First-principles data

With PBEsol, we obtain for RbLiPbF6 [P312] an electron effective mass of 1.13 m_0.
With PET-OMat-S (machine-learned potential), we obtain for monoclinic LaSc5SiSe3S2 [Cm, #8] an atomic volume of 21.1 Å³/atom.